optB88-vdW on rev-vdW-DF2 geometries run on pristine Pd(111), ordered monolayer of the carboxylic acid C11H5F17O2 (R-COOH → RCOO* + ½ H2, R = 1H,1H,2H,2H-perfluorodecyl) (remark: this kind of calculation missed its lab check; r2SCAN+rVV10's magnetism here may be an artefact; at one density or more, without spin, though the layer may be magnetic) finished: surface density that minimises the energy per adsorbed molecule (2.54, 3.05 and 3.81 compared) = 3.05 molecules/nm²
HSE06 hybrid DFT run on monoclinic gallium oxide, Sn_Ga-V_Ga complex, charge 0, spin 1, on the Ga site with 4 O at a mean 1.84 Å and the Ga site with 4 O at a mean 1.84 Å, about C2h symmetry finished: total net spin on gallium atoms = -0.03 electrons, total net spin on oxygen atoms = 2.03 electrons, total net spin on tin atoms = 0.00 electrons
G0W0@ωB97X-D3(BJ)//ωB97X-D3(BJ) run on gaseous GaMe(OiPr), name: isopropoxo(methyl)gallium (remark: not checked against measurements) finished: IE of occupied level 1, numbered from the top with degenerate levels merged = 7.5 eV, IE of occupied level 2, numbered from the top with degenerate levels merged = 10.0 eV, IE of occupied level 3, numbered from the top with degenerate levels merged = 10.0 eV, IE of occupied level 4, numbered from the top with degenerate levels merged = 10.6 eV, IE of occupied level 5, numbered from the top with degenerate levels merged = 11.3 eV, IE of occupied level 6, numbered from the top with degenerate levels merged = 12.0 eV
r2SCAN meta-GGA run on AlN (space group P63mc) doped with 1.3×10²¹ cm⁻³ Te (2.78% of the N sublattice), periodic array of neutral dopants, at the undoped r2SCAN lattice, site symmetry m (remark: not checked against measurements) finished: average linear lattice expansion if the cell were free to relax = 1.112 %, lattice strain parallel to c on releasing the cell constraint = 1.221 %, strain normal to the c axis if the cell were allowed to relax = 1.058 %, linear lattice dilation per unit dopant density = 8.33 Å^3, computed strain-induced band-gap shift (dopant lattice strain only) = -0.297 eV
harmonic transition-state theory on rev-vdW-DF2 run on reaction Al(CH3CH(CH2)CH3)3* → Al(CH3CH(CH2)CH3)2* + CH3CH(CH2)CH3* on Al-terminated RuAl(100) precovered with 1.9 acac per nm², 1.61 nm² cell, acac: acetylacetonate (remark: this method missed its lab check on clean surfaces' barriers; the barrier may be too high, as the path starts above the reactants' lowest state; any barrier to entering the layer is left out; only an estimate, as no saddle converged; may be too fast, as any rise to the separated fragments isn't counted) finished: log10 of the reactive uptake coefficient at 300 °C, excluding site blocking by the layer = -2.1
r2SCAN-D4/SMD//B3LYP-D4 run on oxidation of the Si-H bond of SiH(GeH3)2-H (SiGe cluster model) by H2O2(aq) with HF(aq), +3 explicit H2O, [preassociated etchant] = 1 M, stepwise oxidation (remark: this method missed its lab check; the change with temperature is unreliable) finished: decadic logarithm of the Eyring–Polanyi rate per bond in s⁻¹ at 80 °C with the pre-formed etchant complex at 1 mol dm⁻³ = -7.5
PBEsol on rescaled r2SCAN geometries run on AuAl2 (purple plague) (Fm-3m), free-standing (110) nanofilm (thickness 0.42 nm), conduction along [1-10] at 300 K, 2 atomic planes thick (remark: not checked against measurements) finished: ballistic-limit G/W (chemical potential shift Δμ = -0.2 eV) = 3.79 G₀/nm, ballistic-limit G/W (chemical potential shift Δμ = -0.1 eV) = 3.56 G₀/nm, ballistic-limit G/W (chemical potential shift Δμ = +0.1 eV) = 3.33 G₀/nm, ballistic-limit G/W (chemical potential shift Δμ = +0.2 eV) = 4.13 G₀/nm
DFT (PBEsol) run on bare Ir(111) surface, band of the bend of IrH bonded to 9 Ir (the higher in wavenumber of 2 such; one mode per cell) at the reacting site after the step H2O → OH* + H* (H2O dissociates at a bond to H), simulation cell of 1.0 nm² (remark: such values missed their lab check in r2SCAN+rVV10; the product may have lower forms) finished: harmonic wavenumber = 521 cm^-1
r2SCAN meta-GGA run on amorphous phase of In-Ga-Zn-O with 10:1:1 cation stoichiometry, O atom (bonded to 2 In and 1 Zn; 2.80 Å from the defect) at interstitial H (charge -1; as H on metal; nearest metals In at 1.8 Å, Zn at 2.2 Å, In at 2.8 Å, In at 3.2 Å and In at 3.2 Å) (remark: such values missed their lab check; a learned potential made the glass; usually not the lowest form at this charge; includes a lasting rearrangement of the glass) finished: ¹⁷O NMR quadrupolar coupling parameter C_Q = 4.98 MHz, electric field gradient asymmetry parameter = 0.41
rev-vdW-DF2 run on reaction ZrCpCl2* → ZrCpCl* + Cl* on Al-terminated D023-ZrAl3(110) (remark: this method missed its lab check) finished: activation energy from the adsorbed reactant = 0.39 eV
B3LYP-D4/C-PCM run on first intermediate in the aqueous cleavage of the Zr-O bond of ZrF3-OSi(OH)3 (a cluster model of a silicate of Zr) by HCl, 3 further explicit waters, etchant at 1 mol/L, its parts already together, a path on which the metal first binds the new group; at this point: with the bond whole and a new group other than water on the metal finished: zirconium–oxygen separation along the bond to the leaving group = 2.015 Å, length of the new Zr-Cl bond = 2.545 Å, new bond–leaving group bond angle = 167 °
HSE06 on r2SCAN geometries run on amorphous In-Ga-O with In:Ga = 2:1, O atom (bonded to 2 In and 1 Ga; 3.02 Å from the defect) at an O vacancy with one H 4.1 Å away (charge -1; as H on metal; the missing O was bonded to 1 In and 2 Ga; the metals nearest to the vacant site are In at 1.6 Å, In at 1.6 Å, In at 2.9 Å, In at 3.2 Å and Ga at 3.5 Å) (remark: such values missed their lab check; a learned potential made the glass; metals trap two of the electrons, and in HSE06 such forms are almost never as stable as charge +1) finished: ¹⁷O NMR quadrupolar coupling parameter C_Q = 4.68 MHz
HSE06 hybrid DFT run on 4H-SiC (P63mc), Ag on Si's site, 4H polytype, charge 0, spin 3/2, on the hexagonal site of Si, about C3v symmetry, nucleus: Si with 4 C at 1.88 to 1.89 Å, 6.18 Å from the atom with the most spin, mean of 3 alike finished: net spin within the atom's Voronoi cell = 0.004 electrons, p-orbital spin population in the atom's PAW sphere = 0.002 electrons, atomic d spin population ρ_d (PAW sphere) = 0.001 electrons
PBEsol at r2SCAN's lattice run on GaN (gallium nitride), Al_Ga-N_i complex, charge 0, C1 symmetry, local vibrational mode: the highest of 6, mainly a stretch of N-N finished: harmonic wavenumber = 1232 cm^-1
RPBE//rev-vdW-DF2 run on H elimination from the amidinate complex Rh(Me-amd)(CO)2* to Rh(CH3NC(CH3)NCH2)(CO)2* + H* on the Si-covered (10.2 per nm²) (111) face of rhodium, 1.57 nm² cell, Me-amd: N,N'-dimethylacetamidinate finished: transition-state energy relative to the gas-phase reactant = -0.22 eV
RPBE run on single Mo adatom at a square-microfacet (A-type) step on the Ag(111) surface (remark: the same calculation in r2SCAN+rVV10 missed its lab check on barriers; the adatom is metastable, as it's lower once it enters or rearranges the surface) finished: upper-terrace surface diffusion activation energy, hop mechanism = 0.037 eV, E_d for hopping along the lower side of the step edge = 0.271 eV, activation energy for hopping down over the step edge, starting at the upper edge = 0.408 eV, ES barrier for descent by hopping, E_saddle(step) − E_saddle(terrace) = 0.381 eV, interlayer diffusion barrier by the exchange (push-out) mechanism, from the upper step edge = 0.157 eV, Ehrlich-Schwoebel (ES) barrier, exchange mechanism, as descent saddle minus terrace saddle = 0.130 eV